First-principles data

Zr(NEtMe)4 adsorbed on β-Si3N4(0001) with 6.0 OH and 6.0 NH per nm², coverage 0.67 per nm², reacted: ZrC12H33N4 (with H from the surface, on O) by HSE06-D3//r²SCAN+rVV10 (remark: not checked against measurements; the surface is metastable, as it has a lower form; other products may be lower) → reactive adsorption energy from the gas (negative if exothermic) -2.06 eV
MoCl5 on the bare GaN(10-10) surface, coverage 1.01 per nm², reacted: split into MoCl3 (on Ga and N) and 2 × Cl (on Ga), 2 Mo-Cl bonds opened by HSE06-D3//r²SCAN+rVV10 (remark: not checked against measurements; other products may be lower) → reactive adsorption energy from the gas (negative if exothermic) -5.50 eV
SF6 on θ-TaN(0001) with a full NH layer in place of the next N layer, coverage 1.12 per nm², reacted: split into SF4 (on Ta) and 2 × F (on Ta), 2 S-F bonds opened by r²SCAN+rVV10 (remark: not checked against measurements; an idealized termination; other products may be lower) → reactive adsorption energy from the gas (negative if exothermic) -3.26 eV
ZnEt2 adsorbed on clean RuO2(110), coverage 0.85 per nm², reacted: split into ZnC2H5 (on O) and C2H5 (on O), 1 Zn-C bond opened by rev-vdW-DF2 (remark: the same calculation in r2SCAN+rVV10 missed its lab check; other products may be lower) → reactive adsorption energy from the gas (negative if exothermic) -2.97 eV
AlMe2(OiPr) adsorbed on bare β-Ga2O3(010), coverage 0.73 per nm², reacted: split into AlC4H10O (on Ga and O) and CH3 (on Ga), 1 Al-C bond opened by ωB97M-V//r²SCAN+rVV10 (remark: not checked against measurements; counts from the monomer, though the vapour can be largely dimers; the surface is metastable, as it has a lower form; other products may be lower) → reactive adsorption energy from the gas (negative if exothermic) -6.54 eV
H2O2 on the bare Cu2O(111) surface, coverage 0.81 per nm², reacted: split into 2 × OH (on Cu), 1 O-O bond opened by HSE06-D3//r²SCAN+rVV10 (remark: other products may be lower) → reactive adsorption energy from the gas (negative if exothermic) -2.94 eV
HI adsorbed on bare monoclinic ZrO2(-111), coverage 0.75 per nm², reacted: split into I (on Zr) and H (on O), 1 I-H bond opened by rev-vdW-DF2//r²SCAN+rVV10 (remark: not checked against measurements; other products may be lower) → reactive adsorption energy from the gas (negative if exothermic) -1.90 eV
InMe3 adsorbed on GaAs(110), with one OH on each top Ga and one H on each top As, coverage 0.74 per nm², reacted: split into InC2H8O (with H2O from the surface, unbound) and CH3 (on Ga), 1 In-C bond opened by rev-vdW-DF2//r²SCAN+rVV10 (remark: not checked against measurements; the surface is metastable, as it has a lower form; other products may be lower) → reactive adsorption energy from the gas (negative if exothermic) -1.67 eV
MgCp2 adsorbed on fluorinated rutile SnO2(110), with 4.7 terminal F and 4.7 bridging F per nm², coverage 0.78 per nm², reacted: its Mg on 2 F and 1 O, rearranged, and in the adsorbate 6 Mg-C bonds opened and 1 C-C bond formed by r²SCAN+rVV10 (remark: not checked against measurements; electrons probably enter the slab's conduction band, so it's sensitive to the cell and method; depends on the slab's thickness; other products may be lower) → reactive adsorption energy from the gas (negative if exothermic) -2.72 eV
NO adsorption on Ge(100)-2×1 with a single H on each atom of every dimer, coverage 0.78 per nm², reacted: its N on 2 Ge, inserted into a surface bond, and in the surface 1 Ge-Ge bond opened by HSE06-D3//r²SCAN+rVV10 (remark: not checked against measurements; other products may be lower) → reactive adsorption energy from the gas (negative if exothermic) -0.52 eV
O3 adsorbate on the clean (0001) surface of rhenium, coverage 0.95 per nm², reacted: split into 3 × O (on Re), 2 O-O bonds opened by rev-vdW-DF2 (remark: the same calculation in r2SCAN+rVV10 missed its lab check; other products may be lower) → reactive adsorption energy from the gas (negative if exothermic) -12.15 eV
NH2 adsorbed on a diamond (111) slab with each outermost C capped by one H, coverage 1.14 per nm², reacted: NH3 (with H from the surface, unbound) by ωB97M-V//r²SCAN+rVV10 (remark: not checked against measurements; other products may be lower) → reactive adsorption energy from the gas (negative if exothermic) -0.55 eV
CF2 adsorbed on bare tetragonal W2N(001), of the β-Mo2N type, coverage 0.68 per nm², reacted: split into CF (on W) and F (on W), 1 C-F bond opened by r²SCAN+rVV10 (remark: this method missed its lab check; the surface is metastable, as it has a lower form; other products may be lower) → reactive adsorption energy from the gas (negative if exothermic) -5.32 eV
XeF2 adsorbed on bare bixbyite In2O3(111), coverage 0.56 per nm², reacted: split into XeF (on O) and F (on In), 1 Xe-F bond opened by ωB97M-V//r²SCAN+rVV10 (remark: not checked against measurements; other products may be lower) → reactive adsorption energy from the gas (negative if exothermic) -2.11 eV
MoF6 on the bare AlN(10-10) surface, coverage 1.08 per nm², reacted: split into MoF4 (on Al and N) and 2 × F (on Al), 2 Mo-F bonds opened by HSE06-D3//r²SCAN+rVV10 (remark: not checked against measurements; other products may be lower) → reactive adsorption energy from the gas (negative if exothermic) -7.49 eV
C2H4 adsorption on the pristine TiN(111) slab with Ti termination, coverage 1.08 per nm², reacted: split into C2H2 (on Ti) and 2 × H (on Ti), 2 C-H bonds opened by RPBE (remark: the same calculation in r2SCAN+rVV10 missed its lab check; the slab's magnetism is unchecked; other products may be lower) → reactive adsorption energy from the gas (negative if exothermic) -3.82 eV
ClF3 on the bare InP(110) surface, coverage 0.68 per nm², reacted: split into Cl (on In and P), 2 × F (on In) and F (on P), 3 Cl-F bonds opened by RPBE-D3//r²SCAN+rVV10 (remark: the same calculation in r2SCAN+rVV10 missed its lab check; other products may be lower) → reactive adsorption energy from the gas (negative if exothermic) -7.83 eV
adsorbed CF2 on clean anatase-TiO2(001), coverage 0.78 per nm², reacted: split into CF (on O and Ti) and F (on Ti), 1 C-F bond opened by RPBE-D3//r²SCAN+rVV10 (remark: not checked against measurements; the real surface's reconstruction is left out; the surface is metastable, as it has a lower form; other products may be lower) → reactive adsorption energy from the gas (negative if exothermic) -3.16 eV
SiH3(NMe2) adsorbed on zinc-blende ZnS(110), with one H2S for each top Zn, a third of them split into SH and H, coverage 0.82 per nm², reacted: SiC2H10N (with H from the surface, unbound) by RPBE-D3//r²SCAN+rVV10 (remark: not checked against measurements; the surface is metastable, as it has a lower form; other products may be lower) → reactive adsorption energy from the gas (negative if exothermic) -0.74 eV
CH3/Si(111):H, with each top-layer Si bonded to a single H, coverage 0.87 per nm², reacted: CH4 (with H from the surface, unbound) by ωB97M-V//r²SCAN+rVV10 (remark: not checked against measurements; other products may be lower) → reactive adsorption energy from the gas (negative if exothermic) -1.29 eV
trisilylamine adsorbed on bare bixbyite Y2O3(111), coverage 0.52 per nm², reacted: split into Si2NH6 (on Y) and SiH3 (on O), 1 Si-N bond opened by HSE06-D3//r²SCAN+rVV10 (remark: not checked against measurements; other products may be lower) → reactive adsorption energy from the gas (negative if exothermic) -3.03 eV
SiHCl3 on Si0.5Ge0.5(100) where every dimer has OH on its Si atom and H on its Ge atom, these alternating sides along the row, coverage 0.82 per nm², reacted: split into SiOHCl3 (with OH from the surface, unbound) and H (on Si), 1 Si-H bond opened by rev-vdW-DF2//r²SCAN+rVV10 (remark: not checked against measurements; one random arrangement of the alloy; other products may be lower) → reactive adsorption energy from the gas (negative if exothermic) -0.90 eV
acetic acid adsorbed on fluorinated rutile GeO2(110), with 5.6 terminal F and 5.6 bridging F per nm², coverage 0.93 per nm², reacted: split into C2H4OF (with F from the surface, unbound) and O (on Ge), 1 C-O bond opened by RPBE-D3//r²SCAN+rVV10 (remark: not checked against measurements; depends on the slab's thickness; other products may be lower) → reactive adsorption energy from the gas (negative if exothermic) -0.57 eV
pyridine adsorbed on chlorinated α-Al2O3(0001), with 5.1 terminal Cl and 5.1 bridging OH per nm², coverage 0.73 per nm², reacted: C5H6N (with H from the surface, unbound) by RPBE-D3//r²SCAN+rVV10 (remark: not checked against measurements; other products may be lower) → reactive adsorption energy from the gas (negative if exothermic) -1.63 eV
BCl3 adsorbed on α-cristobalite SiO2(101) with 4.9 OCH3 per nm², coverage 0.61 per nm², reacted: split into BCl2 (on O) and CH3Cl (with CH3 from the surface, unbound), 1 B-Cl bond opened by HSE06-D3//r²SCAN+rVV10 (remark: not checked against measurements; other products may be lower) → reactive adsorption energy from the gas (negative if exothermic) -1.24 eV